crystal & space group & system & theory & minimum O-Mo distance [Å] \\
\hline
Mo & Im$\bar{3}$m, #229 & F-O pair (F off-centre on a vacant Mo site and interstitial O), 108-site supercell, F–O distance 2.58 Å, no shared host neighbors, F coordinated by 4 Mo and O by 5 Mo & r2SCAN meta-GGA & 1.94 \\